Computed values

Crystal, Symmetry, Case, Theory, Remark, Result
TiVGe, "I4/mmm, No. 139", -0.5% uniaxial deformation along [100], PBEsol, -, "density of states within about 0.2 eV of the Fermi level 0.564 states/eV per atom; energy relative to the unstrained cell 0.046 meV/atom; uniaxial stress, positive in tension -0.191 GPa"
double perovskite Sr2AlTaO6, Fm-3m, -, PBEsol, -, formation energy -3.17 eV per atom
Al2AsBi, I-42d, -, PBEsol, -, formation energy -0.14 eV per atom
LaYV₂O₈, "I4̄m2, No. 119", -, r2SCAN, doubtful, hole mass (harmonic mean over directions) 4.184 m_e
CaMgSeS, "Amm2, No. 38", -, r2SCAN, -, highest zone-centre vibration of the computed cell 354.4 cm⁻¹
Zr₃TiPb₂O₄, "Amm2, No. 38", -, MACE-MPA-0 (machine-learned potential), -, volume 15.8 Å³ per atom
Ti3ZnGa3Ge2, P-62m, on the lattice of Sc3ZnGa3Ge2, r2SCAN, -, mean distance to the nearest neighbour 2.607 Å; mean distance from the Ti site to its 11 nearest neighbours 2.962 Å
Hf₃InN₄, "Pm3̄m, No. 221", -, r2SCAN, -, density of states within about 0.4 eV of the Fermi level 0.257 states/eV per atom; shear modulus (Hill average) 125.6 GPa; Young's modulus (Hill average) 321.1 GPa; highest zone-centre vibration of the computed cell 483.5 cm⁻¹; energy of mixing from HfN and InN in the Fm-3m structure 137.6 meV/atom; Poisson's ratio (Hill average) 0.279